Simulation summary

transfer of one hydrogen atom from HCOOH* to the surface, leaving HCOO*, on Rh(111) initially covered with 1.9 Cp rings/nm², 1.57 nm² cell by harmonic transition-state theory on RPBE//rev-vdW-DF2 -> log10 of the backward rate constant in s⁻¹ (300 °C, per site at unit coverages) 6.8
hexagonal NbN (P-6m2), vacancy-mediated migration of Co, on N's site, paired with a vacancy of N by HSE06 on r2SCAN geometries (remark: not checked against measurements; a lower path may be missing; a hybrid on so coarse a k-mesh is unreliable in a metal; activation energies built on it missed their lab check) -> migration barrier (within the (001) plane) 3.91 eV
gas-phase dissociative electron attachment e⁻ + i-C3F7CN → (CF3)2CCN⁻ + F, parent molecule: heptafluoroisobutyronitrile by PBE0-D3(BJ)//ωB97X-D3(BJ) (remark: not checked against measurements) -> thermochemical threshold energy at 0 K 0.43 eV
β-Si3N4(0001) with 6.0 NH2 and 6.0 NH per nm², etch step (*N)2(*NH)SiCl + HF(g) → (*N)2SiClF···*NH2 (HF adding across the Si-N back bond (to *NH)), 1.50 nm² cell by HSE06-D3(BJ)//r2SCAN+rVV10 (remark: not checked against measurements) -> adsorption energy before reaction (negative if bound) -0.70 eV, reaction energy (from the separated reactants to the product) 0.35 eV, reaction energy (from the separated reactants to the product, at the best site found) 0.30 eV